Calculated properties

Crystal  Symmetry  Case  Functional  Remark  Result
hexagonal VCo6Ge6 (10-11) surface  P6/mmm  thickness t = 11.2 Å  PET-OMat-S (machine-learned potential)  -  specific surface energy 1.4 J/m²
rhombohedral La5NS4 (11-20) surface  R-3m  thickness t = 7.9 Å  HSE06  doubtful: it includes the strain energy of another functional's geometry  specific surface energy 1.0 J/m²
hexagonal Ti2W2AlC3  P6_3mc  B on the C site (site 1 of 3), with 4.17% boron  r²SCAN+SOC  -  electronic DOS in a window of about ±0.4 eV centered on the Fermi energy 0.268 states/eV per atom
Ta3NbV2C3  Cm  neutral Ta vacancy (site 3 of 3), 27-atom cell, from the pure elements  r²SCAN  -  defect formation energy 5.0 eV
cubic SrLa2O4  Fd-3m  Sc on the La site, sublattice concentration 1/8  HSE06  -  substitutional energy -0.3 eV
InSiTe3  P-31m  Bi substituting for Si, 1 in 6  HSE06+D3(BJ)  -  theoretical widest DOS gap near the Fermi level E_F 0.227 eV; theoretical gap between the highest occupied and lowest unoccupied levels 0.000 eV
monoclinic Ge8Se2TeS5  Cm  -  B3PW91  doubtful  median of the energy distribution of optical transitions 2.844 eV
rhombohedral AuSn2Sb (10-10) surface  R-3m  thickness t = 6.1 Å  PBEsol  -  average nearest-neighbor distance ⟨d_NN⟩ 2.784 Å; distance between the top and bottom atomic planes of the slab 5.626 Å; smallest interatomic separation 2.613 Å
tetragonal MnFe3Pt2Al6  I4mm  -  BEEF-vdW  doubtful: it includes the strain energy of another functional's geometry  enthalpy of formation -0.5 eV/atom
hexagonal LaIrSb (10-10) surface  P-62m  thickness t = 6.5 Å  optB88-vdW  -  electronic DOS in a window of about ±0.2 eV centered on the Fermi energy 0.697 states/eV per atom
BaAl2Sn2  I4/mmm  (100) surface, 4.7 Å film  PBEsol  doubtful  electronic DOS in a window of about ±0.2 eV centered on the Fermi energy 0.456 states/eV per atom
tetragonal dicobalt boride (Co2B)  I4/mcm  In on the Co site, sublattice concentration 1/16  r²SCAN  -  lattice parameter along the a axis 5.015 Å; c-axis length 4.277 Å; mean dopant–neighbour distance over the 15 closest atoms 2.563 Å; relative change in mean atomic volume 4.217 %
YAlO2S  P4mm  neutral S vacancy, 40-atom cell, from the pure elements  r²SCAN+D3(BJ)-ATM  -  defect formation energy 5.2 eV
orthorhombic SrS2O  Aea2  -  PBEsol  doubtful  m_h* (harmonic average over directions) 0.932 m_0
rhombohedral Pt3Pd5  R-3m  Au on the Pd site (site 3 of 3), sublattice concentration 1/20  WC  -  electronic DOS in a window of about ±0.4 eV centered on the Fermi energy 1.621 states/eV per atom
triclinic Mg2GaHg5Te8  P1  near configuration  r²SCAN+D4  doubtful: it includes the strain energy of another functional's geometry  pair interaction energy (negative = attractive) 0.444 eV
Ir6Al2B  -  (111) film, about 9 Å thick (on the ordered crystal's own axes)  MS-PBEl  -  electronic DOS in a window of about ±0.2 eV centered on the Fermi energy 0.895 states/eV per atom
Ba3RhC3N3  P63/m  (0001) surface, 8.6 Å film  optPBE-vdW  doubtful: it includes the strain energy of another functional's geometry  specific surface energy 0.6 J/m²
Mg3WN3  Cmcm  (001) surface, 4.4 Å film  r²SCAN  -  theoretical E_g (direct) 0.414 eV
tetragonal Zr5Te4  I4/m  Ru on the Zr site (12-fold site), sublattice concentration 1/15  vdW-DF3-opt2  -  electronic DOS in a window of about ±0.4 eV centered on the Fermi energy 0.673 states/eV per atom
rhombohedral Au2AgSn4 (10-11) surface  R-3m  thickness t = 7.8 Å  PET-MAD-S 1.6 (machine-learned potential)  -  specific surface energy 0.6 J/m²
orthorhombic Hf6Zr2CN7  Pmmm  neutral Hf monovacancy (site 1 of 4), 32-atom simulation cell  LDA  -  electronic DOS in a window of about ±0.4 eV centered on the Fermi energy 0.249 states/eV per atom
trigonal IrRhNiAl3  P3m1  Zn on the Al site (next to 3 Ir, 2 Ni and 3 Rh), sublattice concentration 1/18  r²SCAN+SOC  -  electronic DOS in a window of about ±0.4 eV centered on the Fermi energy 0.469 states/eV per atom
monoclinic NaO2Cl  C2/c  Br on the Cl site, sublattice concentration 1/6  LDA  doubtful: it includes the strain energy of another functional's geometry  substitutional energy 0.1 eV
cubic V3Mo (110) surface  Fm-3m  thickness t = 8.5 Å  WC  -  work function Φ 4.3 eV
6H-Ba4Ta2O9  P6_3/m  In on the Ta site, sublattice concentration 1/4  r²SCAN  -  lattice parameter along the a axis 6.064 Å; c-axis length 16.99 Å; mean dopant–neighbour distance over the 3 closest atoms 2.099 Å; relative change in mean atomic volume 1.730 %
tetragonal Zr4CoGa (101) surface  P4/mcc  thickness t = 4.1 Å  vdW-DF-C09  -  electronic DOS in a window of about ±0.2 eV centered on the Fermi energy 1.224 states/eV per atom
hexagonal ordered Zr0.5Ti0.5As  P6_3mc  -  PET-MAD-S 1.6 (machine-learned potential)  -  cell volume per atom 19 Å³ per atom
tetragonal Y3CuZn2  P4/mmm  -  PET-OMAD-S (machine-learned potential)  -  cell volume per atom 21 Å³ per atom
Nb5B2As  Fmmm  -  BEEF-vdW  -  electronic DOS in a window of about ±0.4 eV centered on the Fermi energy 0.315 states/eV per atom
Mg2Zn3S3Te2  R3m  (11-20) surface, 6.1 Å film  WC  doubtful: it includes the strain energy of another functional's geometry  specific surface energy 0.5 J/m²
double perovskite Ba2CoReO6  -  neutral O monovacancy, 40-atom simulation cell  PBEsol  not the ground state; doubtful  total spin magnetic moment of the cell 6 Bohr magnetons; largest on-site spin moment 2.246 Bohr magnetons